Calculated properties

The (010) surface of Hg3STe2 (Cmc21) (3.8 Å film) was studied in DFT (r2SCAN), where its IP equals 5.34 eV. Within PET-MAD-S 1.6+D3(BJ) (machine-learned potential), La2Ga2Te2SeS (Pm) is found to have a polycrystalline shear wave velocity of 2.077 km s⁻¹ and an elastic-constant Debye temperature T_D of 230.0 K. Ta2N (P-31m) was studied in DFT (r2SCAN), where its DOS within ~0.4 eV of E_F equals 0.348 states/eV per atom. Within DFT (r2SCAN), a substitutional Ga impurity at the Zn site (Ga_{Zn}) in Nb3 Zn1 (Pm3̄n) (1 in every 8 substituted) is found to have a DOS within ~0.4 eV of E_F of 1.189 states/eV per atom.